| Formula | Space group | Case | experiment | Functional | Remark | Result |
|---|---|---|---|---|---|---|
| Pb3CdSnTe5 | R3m | - | - | GGA-PBEsol | - | volume per atom 32 A^3/atom |
| Y2CuTe | R3m, no. 160 | on the lattice of Y2PdTe | - | HSE12 | - | computed band gap 0.0 eV |
| Si3GeSn2 | I-4m2, no. 119 | +3% biaxial strain in the (001) plane, other dimensions held | - | r²SCAN | - | energy relative to the unstrained structure 20.62 meV atom⁻¹; average in-plane stress (tensile positive) 4.176 GPa |
| Cs2NaInI4 | P2/m, no. 10 | +1% biaxial strain in the (001) plane | - | r2SCANh | - | computed E_g^dir 3.697 eV |
| Sr2Ag6AlGa3 | P-6m2, no. 187 | - | - | r²SCAN | - | theoretical density 7.064 g/cm^3; average nearest-neighbour interatomic distance 2.817 angstrom; a 5.786 angstrom; cell parameter along the c axis 8.582 angstrom; mean nearest-neighbour (NN) distance of gallium for a coordination number of 6 2.723 angstrom; mean nearest-neighbour (NN) distance of aluminum for a coordination number of 6 2.708 angstrom |
| cristobalite-type PNO | I2_12_12_1, no. 24 | - | - | HSE06+BSE | - | binding energy of the first direct exciton 0.996 eV; lowest optically allowed excitonic transition energy 6.229 eV; refractive index at 589 nm including excitonic effects 1.867 |
| Na2LiRhH6 | P-3m1, no. 164 | -0.8% biaxial strain in the (0001) plane | - | HSE | - | computed band gap 3.9 eV |
| Hf4AlPC2 | P-6m2, no. 187 | - | - | r2SCAN+SOC | - | enthalpy of formation -1.0 eV atom⁻¹ |
| V4PtZn | P4/mmm, no. 123 | - | - | GGA-PBEsol | without LO-TO splitting | highest phonon wavenumber at q = 0 (without LO–TO splitting) 315 cm^-1 |
| AgGa2AsTe2 | I-4m2, no. 119 | - | - | LDA | - | volume per atom 27 A^3/atom |
| Pt4Si3Ge | Pm, no. 6 | - | - | GGA-PBEsol | - | volume per atom 15 A^3/atom |
| SrMgPd2Zn | I-4m2, no. 119 | - | - | SCAN+rVV10 | doubtful: it includes the strain energy of another functional's geometry | enthalpy of formation -0.6 eV atom⁻¹ |
| Heusler TiCo2Al | - | +3.6% biaxial strain in the (001) plane, other dimensions held | unstrained TiCo2Al (L2_1, Fm-3m): saturation moment per atom 0.177 μB | BLYP | - | net spin moment 0.3 Bohr magnetons per atom |
| In2SeS | P2/m | - | - | LDA | doubtful: it relaxed to a cell whose proportions differ from the given one's by over 8% | Hill shear modulus 21.90 GPa; E_VRH 55.38 GPa; ν_VRH 0.264; v_L (polycrystal) 3.360 km/s; polycrystalline transverse sound velocity 1.902 km/s |
| SnGe8Pb3 | Pmm2, no. 25 | - | - | LDA | - | volume per atom 26 A^3/atom |
| VMo2B2 | P4/mbm, no. 127 | - | - | r²SCAN | - | e-ph resistivity at 300 K (I ∥ ab) 19.65 μΩ cm; phonon-induced electrical resistivity in the c direction at 300 K 44.13 μΩ cm; EPC constant λ 0.515; electronic MFP λ_e (T = 300 K) 5.128 nm |